Task: estimate the r2SCAN+rVV10 result for CeRbSe3Sn in P21/m.
Answer: nearest neighbours (Sn–Se) 2.64 Å, nearest neighbours (Ce–Se) 2.93 Å and nearest neighbours (Rb–Se) 3.43 Å

Task: estimate the r2SCAN result for Heusler InMgNi2.
Answer: nearest neighbours (Mg–Ni) 2.65 Å and nearest neighbours (Ni–In) 2.65 Å

Q: What does r2SCAN give for thallium tetrafluoroaluminate in P4/mmm?
A: The nearest neighbours (Al–F) is 1.77 Å and the nearest neighbours (Tl–F) is 2.93 Å.

Q: What does r2SCAN+rVV10 give for Br4CuKTl in P21/m?
A: The nearest neighbours (Cu–Br) is 2.34 Å, the nearest neighbours (K–Br) is 3.22 Å and the nearest neighbours (Tl–Br) is 3.26 Å.

Task: estimate the r2SCAN result for La2Ni3Zn2 in C2/m.
Answer: nearest neighbours (Ni–Zn) 2.50 Å, nearest neighbours (Ni–Ni) 2.51 Å and nearest neighbours (La–Ni) 2.89 Å

Task: estimate the r2SCAN result for Al2CaLa in Amm2.
Answer: nearest neighbours (Al–Al) 2.67 Å, nearest neighbours (Ca–Al) 3.30 Å and nearest neighbours (La–Al) 3.30 Å

Q: What does r2SCAN give for SrGa2Al4 in Cmmm?
A: The nearest neighbours (Ga–Al) is 2.63 Å, the nearest neighbours (Ga–Ga) is 2.63 Å and the nearest neighbours (Sr–Ga) is 3.30 Å.

Q: What does r2SCAN give for CaSbF5 in Pbcm?
A: The nearest neighbours (Sb–F) is 1.96 Å and the nearest neighbours (Ca–F) is 2.34 Å.

Task: estimate the r2SCAN result for AuGaMgZn in R3m.
Answer: nearest neighbours (Au–Ga) 2.57 Å, nearest neighbours (Mg–Au) 2.65 Å and nearest neighbours (Au–Zn) 2.75 Å

Task: estimate the r2SCAN result for Mg2RhZn6 in P-3m1.
Answer: nearest neighbours (Zn–Zn) 2.51 Å, nearest neighbours (Rh–Zn) 2.56 Å and nearest neighbours (Mg–Zn) 2.95 Å

Q: What does r2SCAN+U give for Ac3Cr4LaO12 in Pm?
A: The nearest neighbours (Cr–O) is 1.96 Å, the nearest neighbours (La–O) is 2.47 Å and the nearest neighbours (Ac–O) is 2.56 Å.

Q: What does r2SCAN give for CaLa2Pd4As4 in Pmmm?
A: The nearest neighbours (Pd–As) is 2.44 Å, the nearest neighbours (Ca–Pd) is 3.16 Å and the nearest neighbours (La–As) is 3.19 Å.

Task: estimate the r2SCAN+U result for Ag2CuF6Zn in P21/c.
Answer: nearest neighbours (Cu–F) 1.93 Å, nearest neighbours (Zn–F) 1.98 Å and nearest neighbours (Ag–F) 2.41 Å

Task: estimate the r2SCAN result for Zr2PtGe2 in C2/m.
Answer: nearest neighbours (Pt–Ge) 2.46 Å and nearest neighbours (Zr–Ge) 2.76 Å

Q: What does r2SCAN+rVV10 give for SrAg2ZrCl8 in P-1?
A: The nearest neighbours (Zr–Cl) is 2.45 Å, the nearest neighbours (Ag–Cl) is 2.51 Å and the nearest neighbours (Sr–Cl) is 2.83 Å.

Q: What does r2SCAN give for PtRhScSn in I-4m2?
A: The nearest neighbours (Rh–Sn) is 2.84 Å, the nearest neighbours (Sc–Pt) is 2.84 Å and the nearest neighbours (Sc–Rh) is 2.84 Å.

Q: What does r2SCAN give for As3La2Rh4Sc in P-4m2?
A: The nearest neighbours (Rh–As) is 2.47 Å, the nearest neighbours (Sc–Rh) is 2.64 Å and the nearest neighbours (La–As) is 3.15 Å.

Task: estimate the r2SCAN result for Au2Al2Se3S in C2.
Answer: nearest neighbours (Al–S) 2.35 Å, nearest neighbours (Al–Se) 2.35 Å and nearest neighbours (Au–S) 2.38 Å

Q: What does r2SCAN give for Cu2Ge3Y3 in Cmcm?
A: The nearest neighbours (Cu–Ge) is 2.45 Å and the nearest neighbours (Y–Ge) is 2.95 Å.

Q: What does r2SCAN give for Cl2Cu2O6Se2Sr in P21?
A: The nearest neighbours (Se–O) is 1.69 Å, the nearest neighbours (Cu–O) is 1.92 Å, the nearest neighbours (Cu–Cl) is 2.31 Å and the nearest neighbours (Sr–O) is 2.50 Å.

Task: estimate the r2SCAN+rVV10 result for C12H16N6O2 in C2/c.
Answer: nearest neighbours (H–N) 1.00 Å, nearest neighbours (C–H) 1.08 Å, nearest neighbours (C–N) 1.32 Å, nearest neighbours (C–O) 1.33 Å and nearest neighbours (C–C) 1.39 Å

Task: estimate the r2SCAN result for Ge2IrRhZr2 in Pmc21.
Answer: nearest neighbours (Rh–Ge) 2.49 Å, nearest neighbours (Ir–Ge) 2.50 Å and nearest neighbours (Zr–Ge) 2.83 Å

Task: estimate the r2SCAN result for AuCo2MnN in P4/mmm.
Answer: nearest neighbours (Co–N) 1.92 Å, nearest neighbours (Mn–N) 1.98 Å and nearest neighbours (Mn–Au) 2.71 Å

Q: What does r2SCAN give for AgAuCaSn in F-43m?
A: The nearest neighbours (Ag–Sn) is 3.03 Å, the nearest neighbours (Ca–Ag) is 3.03 Å and the nearest neighbours (Ca–Au) is 3.03 Å.